According to DFT-r2SCAN, ScMgAgIn (F-43m) has an intraband plasma frequency of 5.09 eV, a root-mean-square Fermi velocity of 7.71 ×10⁵ m/s and an interconnect figure of merit ρλ of 14.7 ×10⁻¹⁶ Ω m².
According to r2SCAN+rVV10, BiSn4Te7 (P-3m1) has an intraband plasma frequency of 2.39 eV, a root-mean-square Fermi velocity of 4.33 ×10⁵ m/s, an interconnect figure of merit ρλ of 40.0 ×10⁻¹⁶ Ω m², a minimum plasma frequency of 1.86 eV, a ħω_p (max) of 2.62 eV and a ρ0λ along the best axis of 34.7 ×10⁻¹⁶ Ω m².
At the DFT-r2SCAN level, Y2RhAgAl4 (Amm2) shows an intraband plasma frequency of 3.57 eV, a root-mean-square Fermi velocity of 4.82 ×10⁵ m/s, an interconnect figure of merit ρλ of 20.1 ×10⁻¹⁶ Ω m², a minimum plasma frequency of 2.54 eV, a ħω_p (max) of 4.60 eV and a ρ0λ along the best axis of 12.7 ×10⁻¹⁶ Ω m².
At the DFT-r2SCAN level, CrNiP (Pnma) shows an intraband plasma frequency of 1.73 eV, a root-mean-square Fermi velocity of 3.02 ×10⁵ m/s, an interconnect figure of merit ρλ of 53.2 ×10⁻¹⁶ Ω m², a minimum plasma frequency of 1.64 eV, a ħω_p (max) of 1.82 eV and a ρ0λ along the best axis of 45.1 ×10⁻¹⁶ Ω m².
At the DFT-r2SCAN level, ScZrSn (P4/nmm) shows an intraband plasma frequency of 2.72 eV, a root-mean-square Fermi velocity of 3.58 ×10⁵ m/s, an interconnect figure of merit ρλ of 24.9 ×10⁻¹⁶ Ω m², a minimum plasma frequency of 1.43 eV, a ħω_p (max) of 3.18 eV and a ρ0λ along the best axis of 18.5 ×10⁻¹⁶ Ω m².
Experimentally, Cu (Fm-3m) has a plasma energy of 9.3 eV (optical constants). According to DFT-r2SCAN, 9R Cu has an intraband plasma frequency of 8.77 eV, a root-mean-square Fermi velocity of 10.8 ×10⁵ m/s, an interconnect figure of merit ρλ of 6.97 ×10⁻¹⁶ Ω m², a minimum plasma frequency of 8.57 eV, a ħω_p (max) of 8.86 eV and a ρ0λ along the best axis of 6.64 ×10⁻¹⁶ Ω m².
According to DFT-r2SCAN, ZrTi3Ni2 (C2/m) has an intraband plasma frequency of 2.05 eV, a root-mean-square Fermi velocity of 1.75 ×10⁵ m/s, an interconnect figure of merit ρλ of 22.2 ×10⁻¹⁶ Ω m², a minimum plasma frequency of 1.90 eV, a ħω_p (max) of 2.31 eV and a ρ0λ along the best axis of 18.0 ×10⁻¹⁶ Ω m².
At the DFT-r2SCAN level, Ag3Zn4 (Immm) shows an intraband plasma frequency of 8.81 eV, a root-mean-square Fermi velocity of 14.2 ×10⁵ m/s, an interconnect figure of merit ρλ of 9.17 ×10⁻¹⁶ Ω m², a minimum plasma frequency of 8.19 eV, a ħω_p (max) of 9.26 eV and a ρ0λ along the best axis of 8.47 ×10⁻¹⁶ Ω m².
At the r2SCAN+rVV10 level, CaHfZnSb3 (P2_1/m) shows an intraband plasma frequency of 3.16 eV, a root-mean-square Fermi velocity of 6.29 ×10⁵ m/s, an interconnect figure of merit ρλ of 32.2 ×10⁻¹⁶ Ω m², a minimum plasma frequency of 2.13 eV, a ħω_p (max) of 3.59 eV and a ρ0λ along the best axis of 24.5 ×10⁻¹⁶ Ω m².
At the r2SCAN+rVV10 level, Rh3Te8 (R-3) shows an intraband plasma frequency of 2.43 eV, a root-mean-square Fermi velocity of 4.22 ×10⁵ m/s, an interconnect figure of merit ρλ of 37.5 ×10⁻¹⁶ Ω m², a minimum plasma frequency of 1.59 eV, a ħω_p (max) of 2.76 eV and a ρ0λ along the best axis of 29.5 ×10⁻¹⁶ Ω m².
According to DFT-r2SCAN, WPt9Ga2 (P4/mmm) has an intraband plasma frequency of 2.59 eV, a root-mean-square Fermi velocity of 2.77 ×10⁵ m/s, an interconnect figure of merit ρλ of 22.2 ×10⁻¹⁶ Ω m², a minimum plasma frequency of 1.79 eV, a ħω_p (max) of 2.90 eV and a ρ0λ along the best axis of 17.4 ×10⁻¹⁶ Ω m².
At the DFT-r2SCAN level, Ca2Pt4ZnSb3 (P-4m2) shows an intraband plasma frequency of 4.45 eV, a root-mean-square Fermi velocity of 6.14 ×10⁵ m/s, an interconnect figure of merit ρλ of 16.0 ×10⁻¹⁶ Ω m², a minimum plasma frequency of 3.95 eV, a ħω_p (max) of 4.68 eV and a ρ0λ along the best axis of 14.2 ×10⁻¹⁶ Ω m².